DFT results

Task: estimate the RPBE ΔSCF on r2SCAN+rVV10 geometries result for a surface Al atom (bonded to H and 9 Al; 0.2 Å above the adsorbate-free surface's top heavy atom) beside the adsorbed product of the step N2H4 → NHNH2* + H* (N2H4 dissociates at a bond to H) on clean (111) surface of aluminum (areal coverage of 0.91 per square nanometer) (remark: its lab check passed, but had no case like this; the product may have lower forms).
Answer: Al 2p3/2 BE (vs. E$_{F}$, one-point calibration to experiment) 72.65 eV and Al 2p3/2 relative binding energy (substrate line set to zero) 0.01 eV

Q: What does r2SCAN ΔSCF on r2SCAN+rVV10 geometries give for a surface Al atom (bonded to 3 N and F; 1.8 Å below the adsorbate-free surface's top heavy atom; one of 3 alike) beside reacted SiMe3Cl (split into C3H9Si (on F) and Cl (on Al)) on (0001)-oriented AlN with three-quarters of a monolayer of fluorine atoms, referenced to the topmost aluminum layer (areal coverage of 1.00 per square nanometer) (remark: its lab check passed, but had no case like this; the slab has an unscreened polarization field; the slab's own field lowers the top's lines by roughly 0.55 eV against the substrate's; its calibration, in a metal, may not carry over; other products may be lower)?
A: The Al 2p3/2 binding energy (referenced to the vacuum level of the adsorbate-free surface, calibrated to one measured line) is 80.97 eV.

Q: What does HSE06 ΔSCF on r2SCAN+rVV10 geometries give for a surface Al atom (bonded to 5 O, and to N of the adsorbate; 1.9 Å below the adsorbate-free surface's top heavy atom) beside intact adsorbed EtNH2 on amorphous Al2O3 with 7.2 OH per nm² (coverage 0.90 per nm²) (remark: one small patch, and a learned potential made the glass; the surface is metastable, as it has a lower form; its calibration, in a metal, may not carry over)?
A: The Al 2p3/2 binding energy (referenced to the vacuum level of the adsorbate-free surface, calibrated to one measured line) is 79.68 eV.